DFT results

Calculations on Sc<sub>2</sub>NiS<sub>4</sub> (Fd-3m) with DFT-PBEsol (remark: not the ground state) yield a total magnetic moment per atom of 0.23 μB per atom.
Calculations on C4H14Cl2CoN2O6 (P21/c) with WC yield a total magnetic moment per atom of 0.10 μB per atom.
Calculations on AlMn<sub>2</sub>B<sub>2</sub> MAB phase (ε<sub>biax</sub> = -1.2% in the (100) plane) with DFT-r2SCAN yield a total magnetic moment per atom of 0.16 μB per atom.
With DFT-PBEsol, we obtain for AlMn<sub>3</sub>Te<sub>6</sub> (Pm) (4.5 GPa) a total magnetic moment per atom of 0.89 μB per atom.
Calculations on Ta2Pt9Ni (P4/mmm) with DFT-HSE06 yield a total magnetic moment per atom of 0.12 μB per atom.
Calculations on Ni3Au (I4/mmm) (on the lattice of Ni3Cu) with DFT-PBEsol yield a total magnetic moment per atom of 0.36 μB per atom. As measured, unstrained Ni0.75Au0.25 (alloy, Fm-3m) has a saturation moment per atom of 0.32 μB (quenched solid solution, from saturation magnetisation extrapolated to 0 K).
Calculations on L12 MnPt3 (Pm-3m) (spins up-up-down-down) with DFT-PBEsol yield a total magnetic moment per atom of 0.00 μB per atom. Experiment gives MnPt3 (Cu3Au type, Pm-3m) a saturation moment per atom of 1.03 μB (77 K).
Calculations on Co<sub>3</sub>Rh (P-6m2) (in the FeCo<sub>3</sub> lattice) with DFT-PBEsol yield a total magnetic moment per atom of 1.28 μB per atom.